Y2RhIrGa4 in Amm2, #38 / r²SCAN / elastic constant C11 128 GPa / elastic constant C12 115 GPa / elastic constant C13 62.9 GPa / elastic constant C22 204 GPa / elastic constant C23 90.3 GPa / elastic constant C33 149 GPa
FrOH·H2O in Cmc2_1, #36 / r²SCAN / energy above hull (E_hull) 9 meV/atom / density 5.13 g/cm^3 / formation energy E_f calculated with spin–orbit coupling (SOC) -1.260 eV atom⁻¹
La3O4Te in P4/mmm, #123 / r²SCAN / ħω_p (intraband, unscreened) 2.55 eV / lowest principal unscreened plasma frequency 0.12 eV / lowest plasmon energy 1.84 eV / width of the transparency window above the plasmon 2.79 eV / opaque-surface solar absorptance α_sol 70 % / VLT (10 nm film) 96 %
Hf2RhIrAs2 in Pm / r²SCAN / DOS effective mass m_d* of the conduction band 0.084 mₑ / electron effective density of states (Nc) at room temperature 6.1e+17 per cm³ / CB1–CB2 separation 0.99 eV / hole effective mass 0.40 mₑ / density-of-states mass m_d* for holes 1.3 mₑ / effective DOS N_v (T = 300 K) 3.9e+19 per cm³
C16H28MnN10O10 in P-1, #2 / r2SCAN+rVV10 / magnetization M 0.1 μ_B/atom
Hf2VIr3 in R-3m / r²SCAN / CIE 1976 lightness 81 / a* -1 / CIELAB b* -1 / C* (CIELAB color) 1
Cs2SnI5Cl in I4mm / r2SCAN+rVV10 / shortest Sn–Cl bond length 2.48 Å / shortest Sn–I bond length 2.87 Å / shortest Cs–I bond length 4.03 Å
YAg4Si2 in Cmmm, #65 / r²SCAN / bulk modulus B_0 104 GPa
C14H16N2O6Zn in P21/c / r2SCAN+rVV10 shifted to the HSE06 gap / refractive index for 589 nm light polarised parallel to the b-axis 1.63 / refractive index at 589 nm in a direction 14° from the a axis 1.74 / refractive index (589 nm, 49° from c) 1.83
Ba2IrN2 in I4/mmm, #139 / r²SCAN / Ba 5d partial density of states at the Fermi level per eV per Ba atom 0.52 / Ir 5d partial density of states at the Fermi level per eV per Ir atom 0.97 / N 2p partial density of states at the Fermi level per eV per N atom 0.40
RaSr4Cl10 in R-3m, #166 / r²SCAN / r2SCAN band gap without spin-orbit coupling 5.83 eV
La2YGa4 in Immm / r²SCAN / Fermi-level density of states 0.70 per eV per atom
V2(PO4)3 in P-1 / r2SCAN+U / bulk modulus B_0 62 GPa
ThVB4 in Cmmm, #65 / r²SCAN / NN B–B separation 1.71 Å / shortest V–B bond length 2.37 Å / shortest Th–B bond length 2.76 Å
Sr2LaMoO6 in C2/m / r2SCAN+U / mean Bader basin volume V_Bader of Sr 17.4 Å^3 / mean Bader basin volume V_Bader of La 18.1 Å^3 / mean Bader basin volume V_Bader of Mo 9.3 Å^3 / mean Bader basin volume V_Bader of O 14.7 Å^3
Cu8Au4Ge in Pmm2, #25 / r²SCAN / plasma frequency ω_p 5.64 eV / root-mean-square Fermi velocity 7.58 ×10⁵ m/s / electrical resistivity times electron MFP 12.6 ×10⁻¹⁶ Ω m² / lowest plasma frequency ω_p 5.32 eV / maximum plasma frequency 5.83 eV / ρ_0λ along the best axis 11.8 ×10⁻¹⁶ Ω m²